{"compound": "C7H12N2O3", "space_group": "P-1", "method": "r2SCAN+rVV10", "electron m* at 4° relative to [10−1] [m_e]": 4.0, "electron m* at 9° relative to [101] [m_e]": 5.4, "electron effective mass at 9° from the normal to the ac plane [m_e]": 13}